Within DFT (r2SCAN), a Zn atom (bonded to 4 O; 3.66 Å from the defect) at interstitial H (charge -1; as a hydroxyl; nearest metals Zn at 2.4 Å, In at 2.6 Å, In at 3.0 Å, Ga at 3.2 Å and Ga at 3.2 Å) in a-InGaZnO4 at a low density of 5.24 g/cm³ (remark: such values missed their lab check; a learned potential made the glass; metals trap two of the electrons, and in HSE06 such forms are almost never as stable as charge +1; includes a lasting rearrangement of the glass) is found to have a ⁶⁷Zn C_Q of 12.1 MHz and a quadrupolar asymmetry parameter ηQ of 0.31.